Simulation summary

PBEsol on HSE06 geometries predicts that the sulfur–vacancy complex (S_O–V_Ga) in monoclinic Ga₂O₃ (charge 0, spin 1/2, on the Ga site with 4 O at a mean 1.84 Å and the O site with 3 Ga at a mean 1.87 Å, about C1 symmetry, nucleus: O with 3 Ga at 1.92 to 1.98 Å, 2.4 Å from the atom with the most spin) (remark: a lower, rearranged state exists; the sign means little, as η is near 1) has a quadrupolar coupling constant χ of oxygen-17 of -1.18 MHz. r²SCAN on HSE06 geometries gives Sc on Mg's site next to Ti on Mg's site in MgO (Fm-3m) (charge 0, spin 3/2, about C2v symmetry, nucleus: O with 5 Mg at 2.09 to 2.14 Å and 1 Sc at 2.13 Å, 3.55 Å from the atom with the most spin, mean of 2 alike) a quadrupolar coupling constant χ of oxygen-17 of 0.54 MHz and a local spin population from Voronoi analysis of 0.018 electrons. r²SCAN on HSE06 geometries gives substitutional palladium on the zinc site (Pd_Zn) in B4 ZnO (charge +1, spin 3/2, about C3v symmetry, nucleus: O with 3 Zn at 2.01 Å and 1 Pd at 2.06 Å, 2.06 Å from the atom with the most spin) a quadrupolar coupling constant χ of oxygen-17 of -3.10 MHz and a local spin population from Voronoi analysis of 0.281 electrons. r²SCAN on HSE06 geometries predicts that Pd on Ti's site in rutile TiO2 (P42/mnm) (charge +1, spin 1/2, about C1 symmetry, nucleus: O with 3 Ti at 1.92 to 2.03 Å, 2.74 Å from the atom with the most spin, mean of 2 alike) (remark: a lower, rearranged state exists) has a quadrupolar coupling constant χ of oxygen-17 of 1.44 MHz and a local spin population from Voronoi analysis of 0.035 electrons. r²SCAN on HSE06 geometries gives La on Hf's site in monoclinic HfO2 (P21/c) (charge +2, spin 3/2, about C1 symmetry, nucleus: O with 3 Hf at 2.09 to 2.24 Å and 1 O at 2.31 Å, 8.01 Å from the atom with the most spin) (remark: a lower, rearranged state exists) a quadrupolar coupling constant χ of oxygen-17 of -6.20 MHz and a local spin population from Voronoi analysis of 0.395 electrons. hybrid DFT (HSE06) predicts that P on Si's site next to P on Si's site in ZrSiO4 (I41/amd) (charge +1, spin 1/2, about Cs symmetry, nucleus: O with 1 Si at 1.61 Å and 2 Zr at 2.18 to 2.21 Å, 2.18 Å from the atom with the most spin) (remark: this charge is never the stable one; the sign means little, as η is near 1) has a quadrupolar coupling constant χ of oxygen-17 of 2.78 MHz and a η of 0.97. r²SCAN on HSE06 geometries gives Hf on Y's site next to interstitial H in cubic Y2O3 (Ia-3) (charge +1, spin 1/2, on the Y site with 6 O at a mean 2.28 Å, about C1 symmetry, nucleus: O with 4 Y at 2.27 to 2.33 Å and 1 H at 2.38 Å, 2.38 Å from the atom with the most spin) (remark: this charge is never the stable one) a quadrupolar coupling constant χ of oxygen-17 of -1.42 MHz and a local spin population from Voronoi analysis of 0.097 electrons. r²SCAN on HSE06 geometries gives the nitrogen–vacancy complex (N_O–V_Al) in theta-Al₂O₃ (charge -1, spin 1/2, on the Al site with 4 O at a mean 1.77 Å and the O site with 3 Al at a mean 1.79 Å, about C1 symmetry, nucleus: O with 1 N at 1.35 Å and 1 Al at 1.95 Å, 1.35 Å from the atom with the most spin) (remark: this charge is never the stable one) a quadrupolar coupling constant χ of oxygen-17 of -12.3 MHz and a local spin population from Voronoi analysis of 0.304 electrons. r²SCAN on HSE06 geometries predicts that the nitrogen–silicon complex (N_O–Si_Hf) in HfSiO₄ (I4₁/amd) (charge 0, spin 1/2, about Cs symmetry, nucleus: O with 2 Si at 1.66 to 1.80 Å and 1 Hf at 2.48 Å, 2.64 Å from the atom with the most spin, mean of 2 alike) has a quadrupolar coupling constant χ of oxygen-17 of -5.69 MHz and a local spin population from Voronoi analysis of 0.020 electrons. r²SCAN on HSE06 geometries gives the zirconium–hydrogen complex (Zr_La–Hᵢ) in A-La₂O₃ (charge +1, spin 1/2, about C1 symmetry, nucleus: O with 1 H at 1.02 Å and 5 La at 2.47 to 2.94 Å, 1.02 Å from the atom with the most spin) (remark: this charge is never the stable one) a quadrupolar coupling constant χ of oxygen-17 of -6.14 MHz and a local spin population from Voronoi analysis of 0.103 electrons. r²SCAN on HSE06 geometries gives the gallium–copper complex (Ga_Si–Cuᵢ) in α-quartz SiO₂ (P3₂21) (charge -1, spin 1/2, about C1 symmetry, nucleus: O with 2 Si at 1.62 Å, 3.0 Å from the atom with the most spin) (remark: this charge is never the stable one) a quadrupolar coupling constant χ of oxygen-17 of -5.39 MHz and a local spin population from Voronoi analysis of 0.022 electrons. r²SCAN on HSE06 geometries predicts that the tantalum–hydrogen complex (Ta_Zr–Hᵢ) in monoclinic ZrO₂ (P2₁/c) (charge +1, spin 1/2, about C1 symmetry, nucleus: O with 1 Ta at 2.09 Å and 3 Zr at 2.17 to 2.28 Å, 2.09 Å from the atom with the most spin) (remark: this charge is never the stable one) has a quadrupolar coupling constant χ of oxygen-17 of -1.34 MHz and a local spin population from Voronoi analysis of 0.061 electrons.